{"compound": "Cd2SeTe", "space_group": "No. 160", "method": "PET-MAD-S 1.6+D3(BJ) (machine-learned potential)", "V/N [Å^3/atom]": 31.4}
{"compound": "RbKBrI", "space_group": "No. 123", "system": "+2.4% equibiaxial strain in (001)", "method": "GGA-PBE", "V/N [Å^3/atom]": 47.1}